Calculated properties

## orthorhombic Fe2MgO4 (Cmcm, No. 63)
r²SCAN+U and HSE06 results
ε_s: 31.9
experiment: Fe2MgO4 (spinel, Fd-3m): static permittivity 9.66 (real part at 4.55 GHz)

## rhombohedral Nb2O6Sn (R3m, No. 160)
r²SCAN results
ε_s: 68.7